DFT results

| formula | symmetry | case | theory | mean bond length at the Li site for 2-fold coordination [Å] |
|---|---|---|---|---|
| SrLiCuO2 | Imma, No. 74 | 1/1 SL | HSE06 | 1.821 |